With DFT-PBEsol, we obtain for an ordered alloy with Cu substituting for 1 of 16 Mo atoms in molybdenum in Im-3m (Mo15Cu cell in Pm-3m, no net charge) a mean lattice constant a (of the host's cell) of 3.119 Å.
With rev-vdW-DF2, we obtain for gaseous Cu2(C6H6F9O3P)4(O2CCF3)2 in the saturated vapor over solid Cu2(C6H6F9O3P)4(O2CCF3)2 (C6H6F9O3P has SMILES FC(F)(F)COP(OCC(F)(F)F)OCC(F)(F)F) (disordered molecular crystal modeled as ordered, space group P21/c, 2 formula units in the primitive cell) (remark: this method missed its lab check on differences between like compounds; melting and decomposition are ignored; this method overstates metal-organics' vapor pressures, on average over tenfold; a very soft mode may overstate the entropy and pressure; this functional's sublimation energies depend on the pseudopotentials) a mole fraction (at the temperature where the vapor pressure is 1 Torr) of 0.099.